[harmonic transition-state theory on RPBE//rev-vdW-DF2] reaction Si2H6* → 2 SiH3* on Co/Si-terminated CoSi(100) precovered with 2.6 acac per nm², 1.56 nm² cell, acac: acetylacetonate (remark: the barrier may be too high, as the path starts above the reactants' lowest state): log10 of the backward rate constant in s⁻¹ (300 °C, per site at unit coverages) = 8.0, log10 of the reaction probability per collision from the gas (300 °C, if the layer doesn't block it) = -13.6